DFT results

## polar orthorhombic (Pca21) ZrO2 with Ba on 3.12% of the cation sites and Mo on 3.12% of the cation sites, stress-free, one quasi-random Zr30BaMoO64 cell
r2SCAN results
mean static permittivity (at fixed strain): 30.4
static permittivity along the long axis a (at fixed strain): 23.3
static permittivity along b (at fixed strain): 34.2
static permittivity along the polar axis c (at fixed strain): 33.7

## vacancy-compensated Ca-doped Hf₀.₂₅Zr₀.₇₅O₂ (monoclinic, P21/c) with 6.25% Ca on cation sites and 3.12% vacancies on O sites, stress-free, Zr₂₃Hf₇Ca₂O₆₂ SQS supercell, one configuration
r2SCAN results
mean static permittivity (at fixed strain): 19.1
lowest principal static permittivity (at fixed strain): 16.1
middle principal static permittivity (at fixed strain): 20.2
highest principal static permittivity (at fixed strain): 21.2

## SrHfO₃ perovskite (1 W_Hf + 1 Sr vacancy per 8 f.u.), most stable configuration found, fully relaxed, P1 symmetry, pseudocubic a ≤ b ≤ c, clamped single-domain values at 0 K
r2SCAN+rVV10 with PBEsol's Born charges and ε∞ results
remark: this method missed its lab check; the cell is polar, so this may be a frozen ferroelectric's response
mean static permittivity: 36.1
static permittivity along a: 39.4
static permittivity along b: 36.4
static permittivity along c: 32.5

## tetragonal P42/nmc ZrO₂ with Nd substituting 6.25% of the cation sites and charge-compensating vacancies on 1.56% of the O sites, epitaxially strained to the (111) plane of the polar phase at -2% biaxial strain, in its own lowest-energy orientation, single Zr₃₀Nd₂O₆₃ SQS
LDA results
remark: the same calculation in r2SCAN+rVV10 missed its lab check
mean static permittivity (at fixed strain): 35.4
static permittivity normal to the film (at fixed strain, with its fourfold axis at about 55° to the film's normal): 41.5
lowest principal static permittivity (at fixed strain): 28.1
middle principal static permittivity (at fixed strain): 30.3
highest principal static permittivity (at fixed strain): 47.7

## SrTiO₃ in the perovskite structure with 1 Ca and 1 Hf substituting for Sr and Ti, respectively, per 8 f.u., single SQS realization, relaxed to zero stress then held at constant strain, P1 symmetry, a ≤ b ≤ c in the pseudocubic frame, monodomain state at 0 K
r2SCAN+rVV10 with PBEsol's Born charges and ε∞ results
remark: this method missed its lab check; the perovskite cell's tilts and polarity may come from its cation order; functionals disagree over twofold along one direction; the cell is polar, so this may be a frozen ferroelectric's response; omits the quantum motion that keeps real SrTiO3 non-polar
mean static permittivity: 124
static permittivity along a: 124
static permittivity along b: 161
static permittivity along c: 87.1

## monoclinic (P21/c) HfO2 with Ca on 6.25% of the cation sites and Ta on 12.5% of the cation sites, stress-free, one quasi-random Hf26Ta4Ca2O64 cell
LDA results
mean static permittivity (at fixed strain): 18.1
lowest principal static permittivity (at fixed strain): 14.7
middle principal static permittivity (at fixed strain): 18.9
highest principal static permittivity (at fixed strain): 20.9

## perovskite BaTiO3 with 1 Ca for Ba and 1 Zr for Ti in 8 formula units, one quasi-random cell, stress-free, space group R3m, pseudocubic axes a ≤ b ≤ c, single domain at 0 K and fixed strain
r2SCAN+rVV10 with PBEsol's Born charges and ε∞ results
remark: this method missed its lab check; the cell is polar, so this may be a frozen ferroelectric's response
mean static permittivity: 49.5
static permittivity along a: 49.5
static permittivity along b: 49.5
static permittivity along c: 49.5

## Pca2₁ Hf₀.₅Zr₀.₅O₂ with Mg on 6.25% and Ta on 12.5% of the cation sites, stress-free, Hf₁₃Zr₁₃Ta₄Mg₂O₆₄ SQS supercell, one configuration
HSE06 results
mean static permittivity (at fixed strain): 23.8
static permittivity along the long axis a (at fixed strain): 20.4
static permittivity along b (at fixed strain): 25.8
static permittivity along the polar axis c (at fixed strain): 25.3

## anatase TiO2 with 1 Sc for Ti and 1 P for Ti in 16 formula units, lowest arrangement found, stress-free, space group P1, the ideal anatase cell's axes a ≤ b, single domain at 0 K and fixed strain
LDA results
remark: the same calculation in r2SCAN+rVV10 missed its lab check; the cell is polar, so this may be a frozen ferroelectric's response
mean static permittivity: 44.6
static permittivity along a: 57.2
static permittivity along b: 53.8
static permittivity along c: 22.7

## polar orthorhombic (Pca21) Hf0.5Zr0.5O2 with Si on 6.25% of the cation sites and Ce on 6.25% of the cation sites, stress-free, one quasi-random Hf14Zr14Si2Ce2O64 cell
LDA results
mean static permittivity (at fixed strain): 26.2
static permittivity along the long axis a (at fixed strain): 20.4
static permittivity along b (at fixed strain): 26.7
static permittivity along the polar axis c (at fixed strain): 31.3

## Pca2₁ ZrO₂ with Ge on 6.25% and Ce on 6.25% of the cation sites, stress-free, Zr₂₈Ge₂Ce₂O₆₄ SQS supercell, one configuration
LDA results
remark: linear only in small fields
mean static permittivity (at fixed strain): 32.1
static permittivity along the long axis a (at fixed strain): 22.2
static permittivity along b (at fixed strain): 30.5
static permittivity along the polar axis c (at fixed strain): 43.6

## polar orthorhombic (Pca21) HfO2 with Y on 12.5% of the cation sites and compensating vacancies on 3.12% of the O sites, (001) film at -2% biaxial strain, one quasi-random Hf28Y4O62 cell
PBEsol results
remark: not checked against measurements
mean static permittivity (at fixed strain): 22.3
static permittivity normal to the film (at fixed strain): 25.3
mean optical permittivity: 4.99
static permittivity along the long axis a (at fixed strain): 19.4
static permittivity along b (at fixed strain): 22.1
static permittivity along the polar axis c (at fixed strain): 25.3